HSE06 gives a 2D slab of PtSe₆Sn₂ (No. 162) (1-layer) a theoretical lowest direct bandgap of 2.247 eV.